hybrid DFT (HSE06) gives a pair made of a Si-for-Al substitution and a missing O atom in sapphire (Al₂O₃) (charge 0, spin 1/2, about C1 symmetry, nucleus: Al with 5 O at 1.87 to 2.05 Å, 3.11 Å from the atom with the most spin) (remark: this charge is never the stable one; the isotropic part lacks core polarization) an aluminum-27 A-tensor principal value closest to zero of 470 MHz, an intermediate-magnitude principal value of the ²⁷Al hyperfine tensor of 471 MHz and a largest-magnitude principal value of the ²⁷Al hyperfine tensor of 528 MHz. hybrid DFT (HSE06) predicts that a Ge-for-N substitution in w-AlN (charge 0, spin 1/2, about C1 symmetry, nucleus: Al with 3 N at 1.85 to 1.88 Å and 1 Ge at 2.28 Å, 2.28 Å from the atom with the most spin) (remark: the isotropic part lacks core polarization) has an aluminum-27 A-tensor principal value closest to zero of 87.7 MHz, an intermediate-magnitude principal value of the ²⁷Al hyperfine tensor of 88.8 MHz and a largest-magnitude principal value of the ²⁷Al hyperfine tensor of 143 MHz.